When In2NP(11-20) (P3m1) (7.6 Å thin film) is calculated with DFT (PBEsol), the mean nearest-neighbour distance is 2.201 Å, the height difference between the highest and lowest nuclei in the film is 6.899 Å and the minimum nearest-neighbour distance is 2.057 Å.
When the (110) surface plane of titanium molybdenum silicide TiMoSi4 (F222) (8.0 Å thin film) is calculated with DFT (LDA), the mean nearest-neighbour distance is 2.464 Å, the height difference between the highest and lowest nuclei in the film is 7.224 Å and the minimum nearest-neighbour distance is 2.415 Å.
We ran DFT (PBE) on the (11-20) surface plane of Ti-In compound TiIn (P-6m2) (7.7 Å thin film) and found that its mean nearest-neighbour distance is 2.822 Å, its height difference between the highest and lowest nuclei in the film is 6.292 Å and its minimum nearest-neighbour distance is 2.711 Å.
We ran DFT (PBE) on the (100) surface plane of cobalt nickel silicide CoNiSi2 (Pmn21) (7.9 Å thin film) and found that its mean nearest-neighbour distance is 2.237 Å, its height difference between the highest and lowest nuclei in the film is 6.136 Å and its minimum nearest-neighbour distance is 2.190 Å.
When the (010) surface plane of tungsten molybdenum silicide W3MoSi8 (Cmmm) (11.8 Å thin film) is calculated with DFT (PBE), the mean nearest-neighbour distance is 2.571 Å, the height difference between the highest and lowest nuclei in the film is 10.34 Å and the minimum nearest-neighbour distance is 2.525 Å.
We ran DFT (PBEsol) on the (110) surface plane of Pt-Ni-Ga compound PtNiGa2 (P4/mmm) (8.5 Å thin film) and found that its mean nearest-neighbour distance is 2.498 Å, its height difference between the highest and lowest nuclei in the film is 6.694 Å and its minimum nearest-neighbour distance is 2.405 Å.
When beta-Li3Sb(110) (18.5 Å thin film) is calculated with DFT (PBE), the mean nearest-neighbour distance is 2.762 Å, the height difference between the highest and lowest nuclei in the film is 16.48 Å and the minimum nearest-neighbour distance is 2.677 Å.
When MgSnCTe(11-20) (R3m) (7.8 Å thin film) is calculated with DFT (PBE), the mean nearest-neighbour distance is 2.294 Å, the height difference between the highest and lowest nuclei in the film is 7.278 Å and the minimum nearest-neighbour distance is 2.089 Å.
We ran DFT (PBEsol) on the (100) surface plane of Rh-Cu-Al compound RhCuAl4 (I422) (9.0 Å thin film) and found that its mean nearest-neighbour distance is 2.477 Å, its height difference between the highest and lowest nuclei in the film is 7.639 Å and its minimum nearest-neighbour distance is 2.439 Å.
When the (001) surface plane of Ir-Co compound IrCo (C2/m) (8.6 Å thin film) is calculated with DFT (PBEsol), the mean nearest-neighbour distance is 2.482 Å, the height difference between the highest and lowest nuclei in the film is 7.256 Å and the minimum nearest-neighbour distance is 2.444 Å.
When a (110) surface slab of Co-Ga-Al compound Co2GaAl (roughly 8 Å in thickness, outermost Al sites occupied by Sn) is calculated with DFT (PBEsol), the mean nearest-neighbour distance is 2.431 Å, the thickness between the outermost atoms is 6.904 Å and the substituent–host nearest-neighbor distance in the film is 2.527 Å.
We ran PBE+D3(BJ) on a 2D sheet of HfSSe (P3m1) (5 layers thick) and found that its mean nearest-neighbour distance is 2.580 Å, its thickness between the outermost atoms is 26.74 Å and its average interlayer spacing is 5.927 Å.
When the (0001) surface plane of platinum silicide Pt2Si3 (P63/mmc) (12.1 Å thin film) is calculated with DFT (PBE), the mean nearest-neighbour distance is 2.450 Å, the height difference between the highest and lowest nuclei in the film is 10.12 Å and the minimum nearest-neighbour distance is 2.367 Å.
We ran DFT (PBEsol) on the (001) surface of Mn2Fe3 (C2/m) (4.4 Å film) and found that its mean nearest-neighbour distance is 2.379 Å, its height difference between the highest and lowest nuclei in the film is 3.561 Å and its minimum nearest-neighbour distance is 2.371 Å.
We ran DFT (PBE) on pyrite-type PdSe2(001) (6.3 Å thin film) and found that its mean nearest-neighbour distance is 2.489 Å, its height difference between the highest and lowest nuclei in the film is 4.842 Å and its minimum nearest-neighbour distance is 2.458 Å.
We ran DFT (PBE) on the (100) surface plane of palladium nickel silicide PdNiSi2 (Pmn21) (6.8 Å thin film) and found that its mean nearest-neighbour distance is 2.303 Å, its height difference between the highest and lowest nuclei in the film is 5.019 Å and its minimum nearest-neighbour distance is 2.229 Å.
We ran DFT (PBEsol) on Ga2Al2SiO8(001) (C2/m) (14.9 Å thin film) and found that its mean nearest-neighbour distance is 1.800 Å, its height difference between the highest and lowest nuclei in the film is 14.31 Å and its minimum nearest-neighbour distance is 1.741 Å.
When the (010) surface plane of nickel silicide NiSi (Pmmn) (11.4 Å thin film) is calculated with DFT (r2SCAN), the mean nearest-neighbour distance is 2.303 Å, the height difference between the highest and lowest nuclei in the film is 9.728 Å and the minimum nearest-neighbour distance is 2.256 Å.
We ran DFT (PBEsol) on a (11-20) surface slab of Al-Cu compound AlCu (roughly 10 Å in thickness, outermost Al sites occupied by Sn) and found that its mean nearest-neighbour distance is 2.494 Å, its thickness between the outermost atoms is 9.244 Å and its substituent–host nearest-neighbor distance in the film is 2.657 Å.
We ran DFT (PBEsol) on AlB2N2P(100) (Imm2) (4.0 Å thin film) and found that its mean nearest-neighbour distance is 1.665 Å, its height difference between the highest and lowest nuclei in the film is 3.679 Å and its minimum nearest-neighbour distance is 1.515 Å.
When the (111) surface of L12 Fe3Pt (Pm-3m) (4.2 Å film) is calculated with DFT (PBEsol), the mean nearest-neighbour distance is 2.557 Å, the height difference between the highest and lowest nuclei in the film is 2.112 Å and the minimum nearest-neighbour distance is 2.545 Å.
We ran DFT (PBEsol) on the (001) surface plane of copper titanium sulfide Cu4TiS4 (I-42m) (15.7 Å thin film) and found that its mean nearest-neighbour distance is 2.283 Å, its height difference between the highest and lowest nuclei in the film is 13.25 Å and its minimum nearest-neighbour distance is 2.265 Å.
We ran DFT (PBEsol) on the (110) surface of HfZrO4 (I41/a) (5.4 Å film) and found that its mean nearest-neighbour distance is 2.054 Å, its height difference between the highest and lowest nuclei in the film is 4.634 Å and its minimum nearest-neighbour distance is 1.958 Å.
We ran DFT (PBE) on the (11-20) surface plane of magnesium cadmium zinc oxide Mg2CdZnO4 (R3m) (6.2 Å thin film) and found that its mean nearest-neighbour distance is 2.004 Å, its height difference between the highest and lowest nuclei in the film is 5.055 Å and its minimum nearest-neighbour distance is 1.906 Å.